Computed values

strontium palladium antimonide Sr3Pd2Sb4 in C2/m by r2SCAN+rVV10 → bulk modulus B0 55 GPa
Fe-Pd-Pt compound Fe6PdPt5 in Immm by r²SCAN → electric field gradient Vzz at Pd 4.69 ×10²¹ V/m², ηQ(Pd) 0.12, absolute value of the nuclear quadrupole coupling constant of palladium 74.9 MHz, highest-frequency Pd NQR line 22.4 MHz